Computed values

Hg4ZnSeTe4 (I-4m2) by PET-OMAD-S (machine-learned potential) (remark: without LO-TO splitting) => highest Γ-point phonon frequency 177 1/cm